DFT results

compound	symmetry	functional	result
Cs$_2$Po$_4$RbTa	I$\bar{4}$2m	r2SCAN+rVV10	quadrupole coupling size (Rb) 16.5 MHz; highest NQR line (Rb) 8.25 MHz; field gradient Vzz (Ta) 0.53 ×10²¹ V/m²; field gradient's asymmetry (Ta) 0.00; quadrupole coupling size (Ta) 40.3 MHz; highest NQR line (Ta) 8.63 MHz
Ge$_2$Ni$_2$Tb	I4/mmm	r2SCAN	quadrupole coupling size (Ge) 37.2 MHz; highest NQR line (Ge) 6.20 MHz